crystal, symmetry, theory, remark, energy of formation [eV/atom]
orthorhombic TbSBr, "Pmmn, #59", r²SCAN+D3(BJ), not the ground state, -2.48